Relaxed structures from a DFT study of O on P's site next to Zn on Ga's site in GaP (F-43m)

They can include metastable forms and reference structures, such as a clean host or a free molecule. Learned potentials proposed many of the starting structures, and made any amorphous part.

A periodic cell (Ga127OP127Zn), relaxed in HSE06:
256
Lattice="-10.93 10.93 10.93 10.93 -10.93 10.93 10.93 10.93 -10.93" pbc="T T T"
Ga 10.928 8.199 -8.195
Ga 8.201 10.926 -8.195
P 12.293 6.834 -6.827
P 9.563 9.564 -6.828
P 6.836 12.291 -6.826
Ga 10.916 5.474 -5.463
Ga 8.188 8.183 -5.474
Ga 5.467 10.926 -5.461
Ga 16.341 5.472 -5.411
P 17.751 4.106 -4.09
P 4.1 6.828 -4.1
P 9.542 6.807 -4.12
P 6.834 9.564 -4.099
P 4.098 12.294 -4.096
P 9.563 12.293 -4.099
P 12.286 4.18 -4.016
P 14.947 6.841 -4.016
Zn 10.712 8.415 -2.95
Ga 10.929 2.739 -2.733
Ga 16.381 2.746 -2.73
Ga 8.199 5.474 -2.746
Ga 5.467 8.199 -2.734
Ga 2.732 10.929 -2.73
Ga 8.188 10.939 -2.719
Ga 5.458 13.669 -2.73
Ga 2.728 16.399 -2.73
Ga 13.568 5.559 -2.515
P 1.368 1.366 -1.367
P 6.864 1.398 -1.364
P 12.298 1.37 -1.364
P 17.752 1.375 -1.366
P 4.101 4.098 -1.368
P 9.646 4.18 -1.376
P 1.369 6.834 -1.369
P 6.835 6.834 -1.369
P 4.1 9.565 -1.363
P 1.365 12.296 -1.365
P 6.819 12.308 -1.361
P 4.094 15.033 -1.364
P 1.363 17.764 -1.363
P 15.02 4.107 -1.333
P 9.542 9.585 -1.342
O 12.562 6.565 -1.1
Ga 11.147 5.559 -0.094
Ga 13.568 7.98 -0.094
Ga 0.002 -0.001 0
Ga 5.486 0.019 -0.002
Ga 2.735 2.733 -0.001
Ga 13.679 2.71 0.017
Ga 8.252 2.786 -0.008
Ga 0.002 5.469 -0.004
Ga 5.468 5.472 -0.007
Ga 2.733 8.203 0.005
Ga 8.199 8.211 -0.009
Ga 0 10.928 0.001
Ga 5.465 10.931 0.006
Ga 10.916 10.928 -0.009
Ga 2.731 13.663 0.003
P 9.646 6.841 1.285
P 12.286 9.481 1.285
P 1.369 -1.365 1.367
P 6.837 -1.363 1.365
P -1.364 1.364 1.366
P 4.107 1.371 1.364
P 9.572 1.376 1.359
P 15.039 1.35 1.377
P 1.368 4.103 1.361
P 6.847 4.111 1.354
P 12.329 4.107 1.358
P -1.364 6.833 1.366
P 4.101 6.833 1.367
P 15.02 6.798 1.358
P 1.369 9.575 1.378
P 6.83 9.56 1.373
P 4.097 12.301 1.375
P 1.364 15.028 1.369
P 6.826 15.03 1.375
P -1.368 17.758 1.367
Ga 5.468 -2.73 2.733
Ga 10.927 -2.735 2.734
Ga 2.739 0.001 2.733
Ga 8.201 0.007 2.728
Ga 13.661 -0.007 2.737
Ga 0.002 2.739 2.726
Ga 5.478 2.739 2.725
Ga 10.933 2.746 2.719
Ga 16.402 2.725 2.74
Ga -2.726 5.466 2.738
Ga 2.735 5.466 2.731
Ga 8.251 5.472 2.679
Ga 0.002 8.2 2.734
Ga 5.465 8.2 2.736
Ga 10.929 8.198 2.726
Ga 8.195 10.932 2.733
Ga -0.003 13.659 2.733
Ga 5.458 13.669 2.746
Ga -2.734 16.388 2.733
Ga 2.725 16.402 2.735
Ga 13.68 5.447 2.755
Ga 2.73 10.949 2.754
P 6.799 -4.101 4.131
P 12.295 -4.101 4.099
P 4.105 -1.37 4.097
P 9.56 -1.365 4.098
P 15.028 -1.37 4.101
P 1.371 1.378 4.087
P 6.835 1.369 4.096
P 12.296 1.375 4.09
P -1.364 4.098 4.101
P 4.107 4.1 4.094
P 9.572 4.106 4.089
P 15.04 4.087 4.115
P 1.368 6.832 4.099
P 6.864 6.829 4.067
P 12.298 6.829 4.095
P -1.368 9.567 4.098
P 4.097 9.567 4.105
P 9.565 9.562 4.094
P 1.368 12.328 4.132
P 6.828 12.299 4.103
P -1.363 15.022 4.098
P 4.086 15.041 4.114
Ga 5.486 5.466 5.446
Ga 10.93 -5.466 5.467
Ga 2.723 -2.719 5.467
Ga 8.192 -2.733 5.467
Ga 13.662 -2.736 5.466
Ga 0.014 0.009 5.456
Ga 5.465 0.002 5.463
Ga 10.928 0.004 5.461
Ga -2.729 2.73 5.469
Ga 2.739 2.732 5.464
Ga 8.201 2.737 5.458
Ga 13.661 2.727 5.472
Ga -5.46 5.466 5.472
Ga 0.002 5.465 5.466
Ga 10.933 5.468 5.465
Ga -2.737 8.199 5.461
Ga 2.733 8.197 5.467
Ga 8.199 8.197 5.46
Ga 13.659 8.194 5.465
Ga 0 10.935 5.467
Ga 5.46 10.937 5.469
Ga 10.93 10.928 5.46
Ga -2.735 13.662 5.463
Ga 2.725 13.716 5.519
Ga 8.19 13.667 5.469
Ga -5.465 16.388 5.464
P 9.563 -4.098 6.832
P 6.826 -1.368 6.833
P 12.296 -1.363 6.828
P 1.39 -1.345 6.81
P 4.105 1.367 6.834
P 9.56 1.367 6.83
P -4.097 4.098 6.834
P 1.369 4.097 6.83
P 6.837 4.099 6.828
P 12.294 4.099 6.834
P -6.832 6.833 6.834
P -1.37 6.831 6.828
P 4.11 6.828 6.82
P 9.564 6.832 6.831
P -4.1 9.567 6.83
P 1.365 9.564 6.832
P 6.83 9.565 6.828
P -1.365 12.301 6.833
P 4.091 12.306 6.84
P -4.1 15.022 6.834
Ga 8.197 -5.462 8.201
Ga 13.663 -5.47 8.192
Ga 5.458 -2.732 8.197
Ga 10.931 -2.73 8.195
Ga 2.723 -0.002 8.184
Ga 8.192 -0.002 8.198
Ga -0.002 2.73 8.196
Ga 5.468 2.732 8.195
Ga 10.927 2.731 8.199
Ga -2.732 5.465 8.2
Ga 2.737 5.464 8.192
Ga 8.199 5.464 8.198
Ga -5.464 8.2 8.199
Ga -0.003 8.196 8.195
Ga 5.466 8.195 8.194
Ga 10.927 8.2 8.199
Ga -8.197 10.928 8.198
Ga -2.731 10.935 8.198
Ga 2.729 10.93 8.201
Ga 8.193 10.934 8.196
Ga -5.465 13.659 8.195
P 9.566 -6.831 9.562
P 6.827 -4.101 9.566
P 4.017 -1.449 9.554
P 9.563 -1.367 9.563
P 6.799 1.333 9.566
P 1.363 1.362 9.561
P -1.368 4.097 9.567
P 4.099 4.096 9.562
P 9.552 4.087 9.567
P -4.099 6.832 9.565
P 1.363 6.828 9.561
P 6.831 6.829 9.563
P -6.82 9.575 9.567
P -1.366 9.564 9.563
P 4.098 9.561 9.562
P 9.56 9.567 9.564
Ga 8.204 -8.203 10.929
Ga 5.487 -5.483 10.948
Ga 8.197 -2.736 10.927
Ga 5.411 -0.054 10.922
Ga -2.734 2.732 10.936
Ga 2.725 2.729 10.923
Ga 8.178 2.711 10.928
Ga -5.466 5.466 10.933
Ga -0.006 5.464 10.935
Ga 5.464 5.462 10.929
Ga 10.924 5.46 10.931
Ga -8.193 8.203 10.931
Ga -2.731 8.197 10.931
Ga 2.728 8.195 10.926
Ga 8.198 8.194 10.93
Ga 0.003 10.93 10.927
Ga 5.47 10.923 10.929
P 6.847 -6.843 12.308
P 6.821 -1.375 12.289
P -1.363 1.367 12.303
P 4.086 1.35 12.284
P 9.56 1.36 12.295
P 1.364 4.096 12.297
P 6.826 4.09 12.295
P -6.831 6.833 12.298
P -1.378 6.828 12.308
P 4.093 6.829 12.291
P 1.364 9.561 12.296
P 6.833 9.56 12.296
Ga 5.451 -2.735 13.649
Ga 2.725 -0.054 13.609
Ga 8.19 -0.004 13.658
Ga -0.003 2.732 13.666
Ga 5.458 2.719 13.656
Ga -2.752 5.466 13.684
Ga 2.731 5.462 13.661
Ga 5.458 8.195 13.656
P 6.822 -4.099 15.02
P 4.091 -1.375 15.019
P 1.368 1.333 14.997
P 6.828 1.362 15.026
P -1.37 4.099 15.035
P 4.097 4.09 15.024
P 6.819 6.826 15.017
Ga 5.46 -0.004 16.388
Ga 2.731 2.711 16.376
P 1.365 -1.367 17.761
P -1.368 1.367 17.758
P 4.098 1.36 17.758
P 1.369 4.087 17.75
Ga 0.002 2.731 19.124

A periodic cell (Ga127OP127Zn, charge -2), relaxed in HSE06:
256
Lattice="-10.93 10.93 10.93 10.93 -10.93 10.93 10.93 10.93 -10.93" pbc="T T T"
Ga 10.935 8.201 -8.187
P 12.29 6.837 -6.824
P 9.558 9.574 -6.83
Ga 5.469 5.465 -5.458
Ga 8.183 8.22 -5.456
Ga 13.659 8.198 -5.465
Ga 10.92 10.935 -5.453
Ga 8.189 13.666 -5.457
Ga 10.913 5.493 -5.418
P 6.832 4.101 -4.097
P 12.249 4.14 -4.069
P 4.096 6.832 -4.096
P 15.018 6.827 -4.1
P 9.538 6.871 -4.08
P 6.816 9.581 -4.09
P 4.093 12.305 -4.086
P 9.544 12.296 -4.08
Ga 5.476 2.733 -2.734
Ga 8.194 5.467 -2.724
Ga 13.62 5.468 -2.74
Ga 5.461 8.203 -2.724
Ga 10.921 8.213 -2.72
Ga 2.728 10.931 -2.716
Ga 8.164 10.941 -2.698
Ga 5.455 13.669 -2.704
Ga 2.74 16.386 -2.706
P 4.098 4.089 -1.371
P 9.557 4.097 -1.364
P 15.014 4.096 -1.393
P 6.825 6.833 -1.36
P 12.292 6.854 -1.351
P 4.095 9.56 -1.358
P 9.556 9.578 -1.354
P 1.368 12.293 -1.342
P 6.782 12.288 -1.315
P 4.08 15.008 -1.319
P 1.366 17.753 -1.344
Ga 2.732 2.729 -0.002
Ga 8.197 2.734 -0.009
Ga 13.647 2.725 -0.034
Ga 19.099 2.724 -0.024
Ga 5.466 5.452 -0.001
Ga 10.924 5.465 -0.009
Ga 16.379 5.451 -0.02
Ga 2.736 8.154 -0.031
Ga 8.191 8.202 0.005
Ga 0.022 10.917 0.041
Ga 8.18 13.671 0.006
Ga 0.009 16.377 0.045
Ga 5.379 10.936 0.091
Ga 2.724 13.622 0.086
P 1.38 9.48 1.32
P 1.367 -1.36 1.365
P 17.753 -1.358 1.361
P 4.107 1.363 1.359
P 9.574 1.365 1.354
P 15.017 1.367 1.354
P 20.48 1.37 1.355
P 1.363 4.091 1.365
P 6.835 4.089 1.369
P 12.3 4.099 1.357
P 17.747 4.092 1.359
P 4.106 6.809 1.36
P 9.562 6.83 1.369
P 6.827 9.559 1.373
P 9.553 12.303 1.372
P 1.363 15.016 1.435
P 6.803 15.01 1.376
P -1.37 17.771 1.376
P 3.957 12.205 1.524
P -1.281 12.319 1.454
Ga 5.474 -2.723 2.724
Ga 16.379 -2.717 2.73
Ga 2.736 0.003 2.732
Ga 8.208 0.004 2.723
Ga 13.655 0.001 2.722
Ga 19.12 0.004 2.731
Ga -0.01 2.731 2.731
Ga 5.467 2.729 2.734
Ga 10.94 2.727 2.722
Ga 16.382 2.729 2.724
Ga 8.216 5.443 2.734
Ga 2.728 5.464 2.736
Ga 13.664 5.465 2.726
Ga -0.023 8.174 2.69
Ga 5.502 8.15 2.731
Ga 10.926 8.196 2.736
Ga -2.694 10.927 2.743
Ga 8.18 10.935 2.743
Ga 5.394 13.649 2.747
Ga 2.76 16.41 2.742
Ga 0.022 13.727 2.938
Ga 2.521 10.747 2.98
P 6.817 -4.102 4.1
P 12.293 -4.098 4.097
P 17.737 -4.068 4.105
P 4.102 -1.361 4.1
P 9.564 -1.367 4.099
P 15.016 -1.356 4.101
P 1.362 1.367 4.104
P 6.839 1.364 4.1
P 12.302 1.368 4.101
P 17.753 1.371 4.1
P -1.372 4.097 4.103
P 4.1 4.091 4.102
P 9.581 4.084 4.103
P 15.038 4.111 4.102
P 1.374 6.838 4.092
P 6.86 6.792 4.106
P 12.299 6.83 4.101
P -4.061 6.863 4.107
P 4.169 9.471 4.103
P -1.25 9.636 4.07
P 9.558 9.561 4.1
P -4.07 12.304 4.107
P 6.807 12.292 4.099
P 4.044 15.008 4.095
P -1.432 15.108 4.148
O 0.919 12.923 4.362
Ga 0.659 11.049 4.774
Ga -2.651 8.274 5.44
Zn 2.513 13.694 5.37
Ga 5.417 16.366 5.434
Ga 8.189 -2.737 5.461
Ga 13.658 -2.732 5.468
Ga 5.47 0 5.469
Ga 10.933 -0.002 5.467
Ga 16.382 0.011 5.471
Ga 2.735 2.731 5.474
Ga 8.209 2.723 5.471
Ga 13.668 2.741 5.469
Ga 5.477 5.445 5.474
Ga -5.444 5.486 5.465
Ga 0.01 5.476 5.453
Ga 10.936 5.461 5.471
Ga 2.77 8.183 5.491
Ga 8.195 8.191 5.472
Ga -5.439 10.932 5.456
Ga 5.429 10.924 5.473
Ga 10.925 10.926 5.464
Ga -2.68 13.635 5.528
Ga 8.174 13.658 5.454
P 1.388 9.65 6.709
P -1.224 12.225 6.692
P 4.003 12.313 6.723
P 9.555 -4.1 6.832
P 1.365 -1.358 6.837
P 6.834 -1.365 6.838
P 12.294 -1.367 6.839
P 4.11 1.368 6.845
P 9.573 1.361 6.844
P -4.103 4.104 6.845
P 1.363 4.097 6.833
P 6.847 4.085 6.844
P 12.302 4.099 6.844
P -6.825 6.829 6.845
P 4.116 6.797 6.848
P 9.569 6.826 6.839
P -1.348 6.851 6.815
P -4.062 9.585 6.823
P 6.826 9.557 6.829
P 12.296 9.559 6.834
P -6.821 12.296 6.822
P 9.551 12.292 6.822
P 6.805 15.025 6.815
Ga 0.031 8.281 8.111
Ga 2.744 10.937 8.142
Ga -2.643 11.007 8.11
Ga 5.387 13.629 8.115
Ga -0.052 13.655 8.136
Ga 8.175 -5.478 8.182
Ga 13.66 -5.485 8.181
Ga 5.454 -2.74 8.189
Ga 10.924 -2.737 8.206
Ga 2.734 0.002 8.205
Ga 8.204 -0.005 8.213
Ga -0.006 2.736 8.202
Ga 5.485 2.726 8.223
Ga 10.941 2.727 8.217
Ga -2.72 5.487 8.185
Ga 2.733 5.459 8.208
Ga 8.207 5.458 8.213
Ga -5.437 8.214 8.18
Ga 5.465 8.193 8.202
Ga 10.933 8.19 8.21
Ga 8.182 10.926 8.193
P 9.549 -6.845 9.546
P 12.29 -4.134 9.54
P 1.357 6.865 9.524
P -6.819 9.572 9.549
P -1.357 9.585 9.526
P 4.089 9.566 9.549
P -4.071 12.293 9.536
P 1.36 12.303 9.523
P 6.794 12.303 9.527
P 6.823 -4.103 9.557
P 4.104 -1.362 9.569
P 9.569 -1.364 9.584
P 1.364 1.37 9.571
P 6.864 1.371 9.601
P -1.374 4.105 9.562
P 4.101 4.092 9.575
P 9.578 4.097 9.584
P -4.095 6.836 9.56
P 6.836 6.828 9.571
P 9.56 9.567 9.562
Ga 10.927 -10.928 10.928
Ga 10.92 -5.489 10.915
Ga 2.731 -2.724 10.939
Ga 8.192 -2.742 10.929
Ga -0.006 0.009 10.942
Ga 5.476 -0.002 10.94
Ga 2.736 2.729 10.942
Ga -5.464 5.468 10.935
Ga 0.001 5.489 10.907
Ga 5.472 5.459 10.937
Ga -8.188 8.212 10.923
Ga -2.713 8.216 10.901
Ga 2.731 8.2 10.913
Ga 8.199 8.2 10.934
Ga -5.443 10.94 10.908
Ga 0.014 10.939 10.896
Ga 5.454 10.93 10.911
Ga 8.255 2.725 10.989
P 4.105 -4.098 12.294
P 9.547 -4.137 12.277
P 1.364 -1.359 12.306
P 6.846 -1.361 12.303
P 4.106 1.366 12.307
P 1.362 4.111 12.287
P 6.841 4.101 12.307
P -1.376 6.833 12.288
P 4.095 6.834 12.291
P -6.827 6.854 12.287
P -4.086 9.57 12.283
P 1.361 9.564 12.286
Ga 8.184 -5.475 13.66
Ga 5.479 -2.733 13.663
Ga 2.737 -0.002 13.67
Ga -0.006 2.742 13.659
Ga 5.485 2.725 13.678
Ga -2.754 5.461 13.655
Ga 2.734 5.466 13.661
Ga 8.174 5.498 13.678
Ga -0.004 8.198 13.653
P 4.106 -1.37 15.033
P 1.362 1.367 15.025
P -1.378 4.101 15.025
P 4.103 4.1 15.026
Ga 2.739 -2.737 16.401
Ga 2.738 2.727 16.387
Ga -0.008 5.465 16.391
P 1.361 4.086 17.746
Ga 2.74 0.004 19.118
Ga -0.009 2.722 19.115
P 1.365 1.365 20.487

A periodic cell (Ga127OP127Zn), relaxed in DD-r2SCAN (10.7% exact exchange):
256
Lattice="-10.888 10.888 10.888 10.888 -10.888 10.888 10.888 10.888 -10.888" pbc="T T T"
Ga 10.886 8.167 -8.163
Ga 8.17 10.884 -8.163
P 12.246 6.808 -6.8
P 9.527 9.526 -6.801
P 6.81 12.244 -6.8
Ga 10.874 5.453 -5.441
Ga 16.279 5.451 -5.39
Ga 8.161 8.152 -5.448
Ga 5.446 10.884 -5.439
P 17.683 4.09 -4.074
P 4.084 6.802 -4.084
P 9.512 6.783 -4.097
P 6.808 9.526 -4.082
P 4.083 12.246 -4.08
P 9.527 12.245 -4.082
P 12.238 4.163 -4.001
P 14.89 6.815 -4.001
Zn 10.683 8.37 -2.926
Ga 10.887 2.728 -2.722
Ga 16.316 2.737 -2.719
Ga 8.168 5.453 -2.735
Ga 5.446 8.167 -2.723
Ga 2.722 10.887 -2.719
Ga 8.161 10.893 -2.708
Ga 5.439 13.615 -2.72
Ga 2.718 16.335 -2.719
Ga 13.512 5.541 -2.509
P 1.362 1.361 -1.361
P 6.837 1.393 -1.359
P 12.251 1.365 -1.358
P 17.683 1.37 -1.361
P 4.085 4.082 -1.362
P 9.608 4.163 -1.371
P 1.364 6.808 -1.364
P 6.809 6.808 -1.363
P 4.084 9.528 -1.358
P 1.36 12.249 -1.359
P 6.796 12.258 -1.356
P 4.079 14.975 -1.358
P 1.358 17.696 -1.358
P 14.959 4.095 -1.329
P 9.512 9.541 -1.339
O 12.503 6.55 -1.106
Ga 11.1 5.541 -0.097
Ga 13.512 7.954 -0.097
Ga 0.002 -0.001 0.001
Ga 5.465 0.019 -0.001
Ga 2.724 2.723 -0.001
Ga 13.626 2.702 0.017
Ga 8.219 2.775 -0.007
Ga 0.002 5.447 -0.003
Ga 5.447 5.451 -0.007
Ga 2.723 8.171 0.006
Ga 8.168 8.179 -0.008
Ga 0 10.886 0.002
Ga 5.444 10.889 0.006
Ga 10.874 10.886 -0.008
Ga 2.721 13.611 0.003
Ga 8.164 13.609 0.006
P 6.82 4.095 1.349
P 12.28 4.095 1.35
P 9.608 6.815 1.281
P 14.959 6.773 1.35
P 12.238 9.446 1.281
P 1.363 -1.36 1.363
P 6.811 -1.358 1.361
P 14.981 1.346 1.372
P -1.359 1.358 1.362
P 4.091 1.366 1.36
P 9.535 1.371 1.354
P 1.363 4.087 1.358
P -1.359 6.806 1.361
P 4.085 6.807 1.362
P 1.364 9.538 1.373
P 6.804 9.524 1.368
P 4.081 12.254 1.37
P 1.359 14.97 1.363
P 6.8 14.972 1.37
P -1.362 17.69 1.363
Ga 5.446 -2.719 2.723
Ga 10.885 -2.724 2.724
Ga 2.728 0.001 2.723
Ga 8.17 0.007 2.717
Ga 13.609 -0.007 2.727
Ga 0.002 2.727 2.717
Ga 5.456 2.729 2.716
Ga 10.891 2.737 2.707
Ga 16.339 2.714 2.73
Ga -2.716 5.445 2.727
Ga 2.724 5.445 2.721
Ga 13.626 5.427 2.743
Ga 8.219 5.451 2.67
Ga 0.002 8.169 2.724
Ga 5.444 8.169 2.725
Ga 10.887 8.166 2.716
Ga 2.72 10.907 2.743
Ga 8.164 10.89 2.723
Ga -0.003 13.607 2.723
Ga 5.437 13.617 2.735
Ga -2.724 16.326 2.723
Ga 2.715 16.339 2.725
P 6.773 -4.085 4.116
P 12.248 -4.085 4.084
P 4.089 -1.364 4.082
P 9.524 -1.36 4.082
P 14.971 -1.364 4.086
P 1.365 1.37 4.074
P 6.809 1.364 4.08
P 12.249 1.37 4.074
P -1.359 4.082 4.086
P 4.091 4.084 4.078
P 9.535 4.09 4.074
P 14.981 4.072 4.098
P 1.362 6.805 4.084
P 6.837 6.803 4.052
P 12.251 6.802 4.08
P -1.363 9.53 4.082
P 4.082 9.53 4.089
P 9.528 9.525 4.079
P 1.363 12.281 4.116
P 6.802 12.252 4.087
P -1.358 14.964 4.082
P 4.071 14.983 4.099
Ga 10.888 -5.445 5.446
Ga 2.713 -2.709 5.447
Ga 8.161 -2.722 5.446
Ga 13.61 -2.725 5.445
Ga 0.014 0.005 5.44
Ga 5.444 0.002 5.442
Ga 10.886 0.005 5.439
Ga -2.718 2.719 5.449
Ga 2.728 2.721 5.443
Ga 8.17 2.727 5.437
Ga 0.002 5.443 5.445
Ga 5.465 5.445 5.425
Ga 10.891 5.446 5.445
Ga -2.727 8.167 5.439
Ga 2.723 8.166 5.446
Ga 8.168 8.166 5.44
Ga 13.607 8.162 5.445
Ga 0 10.893 5.446
Ga 5.439 10.895 5.449
Ga 10.888 10.886 5.44
Ga -2.724 13.609 5.442
Ga 8.158 13.615 5.449
Ga -5.444 16.326 5.443
Ga 13.609 2.717 5.451
Ga -5.44 5.445 5.451
Ga 2.714 13.663 5.498
P 9.527 -4.082 6.806
P 6.8 -1.363 6.807
P 12.249 -1.357 6.801
P 1.383 -1.347 6.791
P 4.089 1.362 6.808
P 9.524 1.362 6.804
P -4.081 4.082 6.808
P 1.363 4.082 6.804
P 6.811 4.084 6.802
P 12.247 4.083 6.808
P -6.805 6.806 6.808
P -1.365 6.804 6.801
P 4.094 6.802 6.794
P 9.527 6.806 6.805
P -4.085 9.53 6.804
P 1.36 9.527 6.806
P 6.803 9.528 6.802
P -1.36 12.253 6.807
P 4.075 12.259 6.814
P -4.084 14.964 6.808
Ga 8.166 -5.442 8.17
Ga 13.611 -5.449 8.161
Ga 5.437 -2.722 8.166
Ga 10.889 -2.72 8.164
Ga 2.713 -0.002 8.153
Ga 8.161 -0.002 8.167
Ga -0.002 2.719 8.165
Ga 5.446 2.721 8.163
Ga 10.885 2.72 8.168
Ga -2.722 5.443 8.169
Ga 2.727 5.443 8.161
Ga 8.168 5.443 8.167
Ga -5.443 8.169 8.168
Ga -0.003 8.165 8.164
Ga 5.445 8.164 8.164
Ga 10.885 8.168 8.168
Ga -8.165 10.886 8.167
Ga -2.72 10.893 8.167
Ga 2.719 10.887 8.17
Ga 8.161 10.893 8.165
Ga -5.444 13.607 8.163
P 9.529 -6.805 9.526
P 6.801 -4.086 9.53
P 4.002 -1.442 9.517
P 9.527 -1.362 9.527
P 6.773 1.328 9.529
P 1.358 1.357 9.525
P -1.362 4.082 9.53
P 4.083 4.081 9.526
P 9.516 4.071 9.531
P -4.083 6.805 9.529
P 1.358 6.802 9.525
P 6.805 6.803 9.527
P -6.794 9.538 9.531
P -1.361 9.527 9.527
P 4.083 9.524 9.526
P 9.523 9.531 9.528
Ga 8.172 -8.171 10.887
Ga 5.464 -5.461 10.905
Ga 8.166 -2.726 10.886
Ga 5.391 -0.054 10.881
Ga 2.715 2.719 10.881
Ga 8.147 2.701 10.887
Ga -5.445 5.445 10.891
Ga -0.006 5.443 10.894
Ga 5.443 5.441 10.887
Ga 10.882 5.439 10.889
Ga -8.161 8.171 10.889
Ga -2.72 8.166 10.89
Ga 2.718 8.163 10.885
Ga 8.166 8.163 10.889
Ga 0.003 10.887 10.886
Ga 5.448 10.881 10.887
P 6.795 -1.37 12.242
P 4.071 1.346 12.237
P 9.524 1.355 12.249
P 6.8 4.074 12.248
P 4.079 6.803 12.246
P 1.359 9.524 12.25
P 6.807 9.524 12.25
P 6.819 -6.816 12.26
P -1.358 1.362 12.256
P 1.359 4.081 12.25
P -6.805 6.807 12.251
P -1.372 6.802 12.261
Ga 5.428 -2.725 13.595
Ga 2.714 -0.054 13.558
Ga 8.158 -0.004 13.605
Ga -0.003 2.721 13.613
Ga 5.437 2.709 13.604
Ga -2.741 5.445 13.632
Ga 2.721 5.441 13.609
Ga 5.439 8.164 13.605
P 1.363 1.328 14.94
P 6.795 -4.083 14.962
P 4.075 -1.37 14.962
P 6.802 1.357 14.968
P -1.364 4.084 14.977
P 4.081 4.074 14.966
P 6.796 6.8 14.962
Ga 5.439 -0.004 16.325
Ga 2.72 2.701 16.313
P 1.36 -1.362 17.693
P -1.363 1.362 17.69
P 4.082 1.355 17.69
P 1.364 4.071 17.682
Ga 0.002 2.72 19.052
